First-principles data

According to optB88-vdW//rev-vdW-DF2, the reaction CHCNH* → CHCN* + H* on Co/Si-terminated CoSi2(110) (remark: not checked against measurements) has a reaction energy relative to isolated adsorbed species, without coadsorbate interactions of 0.00 eV.

At the HSE06 level, amorphous InGaZnO4 with one O atom replaced by Cl (at an O site originally bonded to Ga at 1.83 Å, Zn at 1.93 Å, Zn at 1.96 Å, Fermi level at the conduction band minimum, against ½Cl2 and ½O2) (remark: a learned potential made the glass; not checked against measurements; one site in one model; includes a lasting rearrangement of the glass) shows an energy of formation for charge state +1 of 0.21 eV.

At the PBEsol ΔSCF on r²SCAN+rVV10 geometries level, an O atom (bonded to C and Hf; accepting an H bond from O; one of 4 alike) of intact adsorbed Hf(OiPr)4 on amorphous SiO2 with 4.1 OH per nm² (coverage 0.34 per nm²) (remark: not checked against measurements; one small patch, and a learned potential made the glass; the surface is metastable, as it has a lower form; at best metastable, as a reacted form is lower) shows a core-level O 1s binding-energy shift (relative to O bonded to C and Hf in gaseous Hf(OiPr)4) of -0.05 eV.

At the ωB97M-V//ωB97X-D3(BJ) level, vapor-phase SiF2 insertion into a bond of Al(CH3)2Cl producing Al(SiF2CH3)(CH3)Cl shows a free enthalpy of reaction Δ_rG at 300 °C and 1 bar of -17.4 kJ mol⁻¹ and a free enthalpy of reaction Δ_rG at 400 °C and 1 bar of -0.7 kJ mol⁻¹.

At the LAK with a full core hole on r²SCAN geometries level, an O atom (neighbours Ga at 1.90 Å (which has 4 O), Zn at 2.01 Å (4 O), Zn at 2.06 Å (4 O), Zn at 2.12 Å (4 O)) in amorphous oxide of Ga and Zn in the atomic ratio 1:1 (defect-free, quenched sample 8, 1 eV broadening, energy scale calibrated to ZnO's measured peak) (remark: not checked against measurements; a learned potential made the glass) shows an O K-edge absorption cross section at the 1st of 2 peaks of 1.54 Mb and a maximum cross-section σ_max of O K-edge absorption peak 2 of 2 of 0.76 Mb.

At the harmonic transition-state theory on optB88-vdW//rev-vdW-DF2 level, the reaction Mo((CH3)3CN)2(N(CH3)2)2* → Mo(CH3C(CH2)(CH3)N)((CH3)3CN)(N(CH3)2)2* + H* on Si-terminated tetragonal MoSi2(112) precovered with 3.6 I per nm² (1.65 nm² cell) (remark: the same calculation in rev-vdW-DF2 missed its lab check on clean surfaces' barriers; the barrier may be too high, as the path starts above the reactants' lowest state; any barrier to entering the layer is left out; may be too fast, as any rise to the separated fragments isn't counted) shows a log10(reaction probability per collision from the gas) at 300 °C, site blocking by the layer ignored of -4.5.

According to HSE06 on r²SCAN geometries, an O atom (bonded to 2 Ga and 1 Zn at 1.84 to 1.97 Å) in amorphous In-Ga-Zn oxide (In:Ga:Zn = 1:4:1) (defect-free, quenched sample 8) (remark: such values missed their lab check; a learned potential made the glass; the sign means little, as η is near 1) has a ¹⁷O quadrupolar coupling constant C_Q of -4.91 MHz.

According to ωB97M-V/C-PCM//B3LYP-D4, the wet-etch step in which aqueous HF2⁻ breaks the In-O bond of the In2O3 cluster model InF2(H2O)-OIn(OH)2(H2O) (3 further explicit waters, etchant at 1 mol/L, a path on which the metal first binds the new group) (remark: this method missed its lab check; includes the metal's uptake of water; the metal may hold too few waters; forms with a further bridge, which can be much lower, were left out) has a free energy of the In–O bond-breaking transition state TS4 relative to the isolated reactants at 25 °C of -89.3 kJ mol⁻¹ and a product-complex free energy at 25 °C, referenced to the free reactants of -112.7 kJ mol⁻¹.

At the PBEsol ΔSCF on r²SCAN+rVV10 geometries level, a Cl atom (bonded to 2 In of the surface) of reacted ZrCl4 (split into Cl3Zr (on In and O) and Cl (on In)) on bare bixbyite In2O3(111) (coverage 0.56 per nm²) (remark: its lab check passed, but had no case like this; other products may be lower) shows a Cl 2p3/2 binding energy (referenced to the vacuum level of the adsorbate-free surface, calibrated to one measured line) of 203.37 eV.

At the RPBE ΔSCF on r²SCAN+rVV10 geometries level, a surface Ta atom (bonded to 3 N, and to 2 C and O of the adsorbate; level with the adsorbate-free surface's top heavy atom; one of 2 alike) beside reacted hexafluoroacetylacetone (enol) (split into C5HF6O2 (on Ta) and H (on Ta)) on bare θ-TaN(0001), ending in Ta (coverage 1.12 per nm²) (remark: its lab check passed, but had no case like this; the surface is metastable, as it has a lower form; other products may be lower) shows a Ta 4f7/2 chemical shift referenced to the substrate's own Ta 4f7/2 line of -0.50 eV.

According to HSE06, the As–vacancy pair (E center) (AsGe–VGe) in Ge (germanium) (in its lowest form at each charge) (remark: the spin is unsure) has a lowest principal value of the elastic dipole tensor for q = -1, E_F = E_VBM (positive = expansive) of -10.6 eV, an elastic dipole tensor, middle principal component, q = -1, E_F at VBM, positive if the defect expands the lattice of -10.6 eV and a P_max(q = -1, E_F = E_VBM), largest eigenvalue of the elastic dipole tensor (positive = expansion) of -1.0 eV.

At the r²SCAN molecular dynamics level, one impact of a neutral 50 eV Ar atom on Si(100)-(2×1):H with one H per dimer Si atom (incident at 75° from the normal, on a line that passes 1.98 Å from H 1.4 Å above the top and 1.01 Å from H 1.4 Å above the top, slab at 0 K, depths below the host's highest atom, negative above it) (remark: one trajectory, not a mean) shows a slab KE at t = 26 fs of 0.07 eV, a slab KE at t = 30.2 fs of 0.15 eV, a slab KE at t = 36.2 fs of 1.20 eV, a slab KE at t = 74.1 fs of 1.59 eV, a slab KE at t = 125.2 fs of 4.84 eV and a slab KE at t = 176 fs of 7.02 eV.

At the optB88-vdW//rev-vdW-DF2 level, CHC(O)CHCC adsorbed on Rh(100) (remark: the same calculation in rev-vdW-DF2 missed its lab check) shows a formation energy referenced to gas-phase CH4, H2O and H2 of 5.83 eV.

According to PBEsol ΔSCF on r²SCAN+rVV10 geometries, a surface O atom (bonded to 3 Zn, and to Ga of the adsorbate; 0.1 Å above the adsorbate-free surface's top heavy atom) beside the adsorbed product of the step O-H* + O-GaMe2* → (O)2GaMe* + CH4 (earlier: GaMe3 binds at O-H and loses Me as CH4) on hydroxylated (0001) surface of wurtzite ZnO with 5.6 bridging OH groups per nm² (coverage 0.92 per nm²) (remark: its lab check passed, but had no case like this; the slab has an unscreened polarization field; the slab's own field lowers the top's lines by roughly 0.2 eV against the substrate's; the product may have lower forms) has an O 1s binding energy (referenced to the vacuum level of the adsorbate-free surface, calibrated to one measured line) of 532.62 eV and an O 1s chemical shift referenced to the substrate's own O 1s line of -0.91 eV.

According to r²SCAN, an Al substitutional on Zn complexed with a N substitutional on Te (AlZn–NTe) in ZnTe (zinc telluride) (charge 0, C3v symmetry, atom: the defect's Al, with 1 N, 3 Te and 3 Zn as neighbours) (remark: further local modes may be missing) has an ω_E (stiffest axis, all other atoms clamped) of 397 cm^-1, a single-atom vibrational frequency along the axis of intermediate stiffness with all other atoms frozen of 249 cm^-1 and a single-atom vibrational frequency in the softest direction with all other atoms frozen of 249 cm^-1.

According to HSE06 on r²SCAN+rVV10 geometries, Lu-substituted polar orthorhombic HfO2 with Lu on 6.25% of cation sites and 1.56% of the O sites vacant to compensate it ((111) film at +2% biaxial strain, one quasi-random Hf30Lu2O63 cell, uniform polarization reversal with the polar and spacer layers swapping roles) (remark: not checked against measurements; may be too low, as this method's own top may lie elsewhere; another path to the same state is lower) has a ferroelectric switching barrier of 42.2 meV per formula unit.